First-principles data

MoF6 adsorbed on amorphous Al2O3 with 7.2 F per nm², coverage 0.90 per nm², intact; RPBE-D3//r²SCAN+rVV10 (remark: not checked against measurements; one small patch, and a learned potential made the glass; the surface is metastable, as it has a lower form; at best metastable, as a reacted form is lower in r2SCAN+rVV10); adsorption energy (negative if bound) -0.57 eV
substitutional Cl on the O site in amorphous In-Zn-O (In:Zn = 2:1), at an O site originally bonded to Zn at 2.07 Å, Zn at 2.10 Å, In at 2.17 Å, In at 2.32 Å, Fermi level at the conduction band minimum, against ½Cl2 and ½O2; DD-PBE0 (remark: a learned potential made the glass; not checked against measurements; one site in one model); formation energy (charge +1) 0.74 eV
silicon carbide (P63mc, No. 186), extrinsic-type stacking fault on the (0001) plane; LDA on r²SCAN geometries; step in an electron's potential energy across the fault (going towards the cation face) -0.376 eV
heavily Ga-doped 4H-SiC (P6_3mc) with 2.78% substitution on the Si sublattice (1.3×10²¹ cm⁻³), periodic array of neutral dopants, site beside 4 C (hexagonal), at the undoped r2SCAN lattice, site symmetry 3m, no spin-orbit coupling; TASK on r²SCAN geometries (remark: not checked against measurements; another form is close in energy, and other methods may prefer it); dopant scattering potential for holes (rms matrix element times cell volume, between states 0.79 Å⁻¹ apart and 0.27 eV from the band edge) 94 eV Å³
am-InGaZnO4 with a surface OH concentration of 6.9 per nm², O atom (in C2H7InNO; bonded to H and In; accepting an H bond from O, donating an H bond to O) of the adsorbed product of the step O-In(NMe2)2* + H2O → O-In(NMe2)(OH)* + HNMe2 (earlier: In(NMe2)3 monomer binds at O-H and loses NMe2 as HNMe2), coverage 0.86 per nm²; r²SCAN ΔSCF on r²SCAN+rVV10 geometries (remark: not checked against measurements; one small patch, and a learned potential made the glass; the surface is metastable, as it has a lower form; the product may have lower forms); core-level O 1s binding-energy shift (relative to O bonded to 2 H in gaseous H2O) -3.60 eV; initial-state part of the O 1s shift (relative to O bonded to 2 H in gaseous H2O) -0.19 eV; final-state (screening) part of the O 1s shift (relative to O bonded to 2 H in gaseous H2O) -3.41 eV
In-Ga-Zn oxide (amorphous, 4:1:1 metal atomic ratio), O atom (neighbours In at 2.06 Å (which has 4 O), Ga at 2.14 Å (5 O), In at 2.19 Å (5 O), Zn at 2.28 Å (5 O); 2.59 Å from the defect) at an O vacancy (charge +2; the missing O was bonded to 3 In and 1 Ga; nearest metals In at 2.2 Å, In at 2.4 Å, Ga at 2.6 Å, In at 2.8 Å and In at 3.8 Å); r²SCAN with half a core hole (remark: such values missed their lab check; a learned potential made the glass); shift of the onset of the O K-edge absorption (relative to the same atom without the defect) -1.23 eV; shift of the centroid of the O K-edge absorption (relative to the same atom without the defect) -0.56 eV
a-Si3N4 surface bearing 4.3 NH2 groups and 4.3 NH groups per nm², reaction N-H* + HfCp(OMe)3 → N-Hf(OMe)3* + CpH (HfCp(OMe)3 = (cyclopentadienyl)trimethoxohafnium), 1.16 nm² cell, gas at 10 Pa; transition-state theory on r²SCAN+rVV10 (remark: this method missed its lab check on sticking probabilities; its edge-sharing tetrahedra may be unusually reactive; one patch of a glass that a learned potential made; the slab has a lower form; with estimated vibrations); log10 of the prefactor of the reaction from the adsorbed state in s⁻¹ (250 °C) 13.3; log10 of the rate constant of the reaction from the adsorbed state in s⁻¹ (250 °C) 1.7
amorphous SiO2 with 4.1 OH per nm², reaction O-H* + WF6 → O-WF5* + HF at a full inhibitor layer of acetic acid (bound by AcOH + OH* → C2H3O2* + H2O; 3.4 per nm²), less one molecule per cell,, 1.45 nm² cell; optB88-vdW//r²SCAN+rVV10 (remark: not checked against measurements; one patch of a glass that a learned potential made; the slab has a lower form); transition-state energy (relative to the separated reactants) 0.44 eV; activation barrier (from the adsorbed state) 0.96 eV; shift of the transition-state energy by the inhibitor (inhibited less uninhibited surface, each at its best site) 0.33 eV; reaction energy (from the separated reactants to the adsorbed products) -0.56 eV; reaction energy (from the separated reactants to the separated products) -0.12 eV